DFT results

At the PBE level, a TiNbMo2(010) slab [No. 44] (8.9 Å thick film) shows an average nearest-neighbor distance of 2.641 Å, a slab thickness d between the centres of the outermost atoms of 6.628 Å and a minimum atomic pair distance r_min of 2.601 Å.
According to PBEsol, an Au3Cu(110) slab [No. 123] (8.1 Å thick film) has an average nearest-neighbor distance of 2.680 Å, a slab thickness d between the centres of the outermost atoms of 6.031 Å and a minimum atomic pair distance r_min of 2.601 Å.
According to PBE, the (11-20) surface of hexagonal WO3 [P6/mmm] (8.7 Å film) has an average nearest-neighbor distance of 1.920 Å, a slab thickness d between the centres of the outermost atoms of 6.947 Å and a minimum atomic pair distance r_min of 1.857 Å.
According to PBE, a tetragonal rutile VO2(100) slab (11.5 Å thick film) has an average nearest-neighbor distance of 1.862 Å, a slab thickness d between the centres of the outermost atoms of 11.16 Å and a minimum atomic pair distance r_min of 1.753 Å.
At the PBE level, a HfGeO4(100) slab [No. 65] (6.5 Å thick film) shows an average nearest-neighbor distance of 1.899 Å, a slab thickness d between the centres of the outermost atoms of 6.296 Å and a minimum atomic pair distance r_min of 1.775 Å.
At the PBEsol level, a ScHfCu2(110) slab [No. 123] (4.5 Å thick film) shows an average nearest-neighbor distance of 2.565 Å, a slab thickness d between the centres of the outermost atoms of 2.594 Å and a minimum atomic pair distance r_min of 2.544 Å.
At the PBEsol level, a MnSb(10-10) slab [No. 194] (13.8 Å thick film) shows an average nearest-neighbor distance of 2.674 Å, a slab thickness d between the centres of the outermost atoms of 12.77 Å and a minimum atomic pair distance r_min of 2.647 Å.
According to PBEsol, a GaAl2P2As(010) slab [No. 44] (11.7 Å thick film) has an average nearest-neighbor distance of 2.362 Å, a slab thickness d between the centres of the outermost atoms of 10.20 Å and a minimum atomic pair distance r_min of 2.330 Å.